First-principles data

## Ba2PoMnO6 (Fm-3m, #225), (110) facet, 8.7 Å film
r²SCAN+rVV10 results
remark: not the ground state
net spin moment: 0.30 μB/atom

## Mn2Rh3Ge (Cmmm, #65), (010) facet, 6.4 Å film
GGA-PBEsol results
net spin moment: 1.36 μB/atom

## Fe2Co3Ni4 (C2/m, #12), (100) facet, 10.0 Å film
HSE results
net spin moment: 1.76 μB/atom

## MnFe2Co3 (Cmmm, #65), (010) facet, 4.0 Å film
PBEsol+SOC results
net spin moment: 2.29 μB/atom

## VPt3, (001)-oriented film, about 9 Å thick ({0001} on the underlying hexagonal axes), with Pd for the outermost Pt
GGA-PBEsol results
net spin moment: 0.11 μB/atom

## YFeGe2 (R-3m, #166), (11-20) facet, 4.0 Å film
r²SCAN results
remark: not the ground state
net spin moment: 0.68 μB/atom

## Ir2NiO6 (P4_2/mnm, #136), (001) facet, 18.5 Å film
HSE12s results
net spin moment: 0.33 μB/atom

## CdMn2Br6 (P-31m, #162), freestanding sheet, 1 layer
DFT-LDA results
net spin moment: 1.11 μB/atom